Calculated properties

Formula, Space group, Case, Functional, Remark, Substitutional energy [eV]
Nb6Mo5Al, C2/m, "Sc substituting for Nb (next to 2 Al, 6 Mo and 6 Nb), 1 in 12", HSE06 hybrid DFT, -, 0.9
Cu2SiS3, #43, "I-on-S substitution (site 3 of 3), on 1 of 12 sublattice sites", r2SCAN meta-GGA, -, 2.3
Ta10Ge7, #162, "Sn-on-Ge substitution (6-fold site), on 1 of 14 sublattice sites", DFT (PBEsol), -, 2.4
stannite-type Cu2HgSnTe4, -, "Au-on-Sn substitution, on 1 of 4 sublattice sites", r²SCAN+rVV10, doubtful: it includes the strain energy of another functional's geometry, 1.1
Hf2Ni3Cu4, #12, "Zr-on-Hf substitution, on 1 of 8 sublattice sites", r2SCAN meta-GGA, -, 0.1
RbNaS, P4/nmm, "Pb substituting for Na, 1 in 8", WC, doubtful: it includes the strain energy of another functional's geometry, 2.9
CaCu3Se3, R-3, "Pb substituting for Ca, 1 in 4", DFT-LDA, doubtful: it includes the strain energy of another functional's geometry, 3.4
Ti3CuAl2, #10, "Co-on-Cu substitution, on 1 of 4 sublattice sites", DFT-LDA, doubtful: it includes the strain energy of another functional's geometry, -0.2
ScNi6Si6, #162, "Mn-on-Ni substitution, on 1 of 18 sublattice sites", r2SCAN meta-GGA, -, 0.8
PtPdSn4, #123, "Ag-on-Pt substitution, on 1 of 4 sublattice sites", r2SCAN meta-GGA, -, 1.8
TaWSSe3, #164, "P-on-Se substitution (site 2 of 3), on 1 of 18 sublattice sites", PET-OMAD-S (machine-learned potential), doubtful: it includes the strain energy of another functional's geometry, 1.3
Rb2PdSe2, Immm, "Ba substituting for Rb, 1 in 16", DFT (PBEsol), doubtful, -1.1